Calculated properties

Boltzmann equation in r2SCAN, with Cu's mass set to 254 run on CuPt2S4 [P2/m], temperature: 300, mass of: Cu, mass: 254.0 finished: off-diagonal share of the phonon thermal conductivity at 300 K from r2SCAN Boltzmann transport with one atomic species assigned a different mass = 3.00 %, r2SCAN BTE 4ph share of heat-carrying phonon scattering at T = 300 K with mass substitution on one element = 8.0 %, phonon MFP at 50% κ_L accumulation at 300 K from the r2SCAN BTE with the atomic mass of one element modified = 60.6 nm, lattice thermal conductivity along the a axis at 300 K from the Boltzmann transport equation in r2SCAN with the atomic mass of one element changed = 5.02 W/mK, κ_l,b (300 K, BTE, r2SCAN, mass substitution on one element) = 4.16 W/mK, r²SCAN Boltzmann transport lattice thermal conductivity κ_lat along c at 300 K with an artificial mass for one element = 3.75 W/mK